compound	symmetry	case	method	remark	formation energy [eV]
TiMo2Ge6	C222	neutral vacancy on the molybdenum sublattice, 36-atom simulation cell, with respect to the elemental phases	optB88-vdW	doubtful: it includes the strain energy of another functional's geometry	1.29